Mg2Ni12P7 (space group P-6) by DFT (r2SCAN) → spectral width of the indefinite-permittivity range 0.00 eV, average interband dielectric loss factor ε″ over the 800–2500 nm band 37